Computed values

Crystal  Symmetry  System  Method  Remark  Result
sodium iron sulfide (NaFeS<sub>3</sub>)  R-3  -  WC  without LO-TO splitting  top optical phonon 432 cm-1
AlAsGa<sub>2</sub>Sb<sub>2</sub>  P3m1  +2.25% strain along [0001], no Poisson relaxation  HSE06  -  lowest optical phonon at the zone centre (negative if imaginary) 49.58 cm⁻¹